interstitial H near the interface of SiO2 on Si0.75Ge0.25(110) strained to Si, 9.5 Å into the Si0.75Ge0.25 from interface 2, bonded to 2 Si at charge +1, bonded to 1 Si at charge -1 / HSE06 (remark: one site in one model; shallow levels aren't counted) / equilibrium charge state with EF = E_VBM of Si0.75Ge0.25: 1 e / stable charge state at the CBM of Si0.75Ge0.25: -1 e
interstitial H near the interface of HfO2/SiO2 on Si0.75Ge0.25(001) strained to Si, 0.6 Å into the Si0.75Ge0.25 from interface 1, the upper (001) face of Si0.75Ge0.25 against SiO2, bonded to 2 Si at charge +1, bonded to 1 Si at charge -1 / TASK (remark: one site in one model; shallow levels aren't counted; its rebonding leaves an atom further out short of a bond) / equilibrium charge state with EF = E_VBM of Si0.75Ge0.25: 1 e / stable charge state at the CBM of Si0.75Ge0.25: -1 e